{"compound": "Fe2Na6O5", "space_group": "Cm, No. 8", "method": "r²SCAN", "remark": "doubtful", "direction-averaged hole mass mh (harmonic mean) [mₑ]": 3.955}
{"compound": "Mn4Hf3EuGe4", "space_group": "Pm, No. 6", "method": "PBE+U", "V/N [Å³/atom]": 17.4}
{"compound": "Hg8S3O2SeTe2", "space_group": "Pmm2, No. 25", "method": "PBEsol", "theoretical band gap [eV]": 0.00}
{"compound": "Hf2NbMo3", "space_group": "R-3m", "method": "HSE06", "bulk modulus K [GPa]": 199}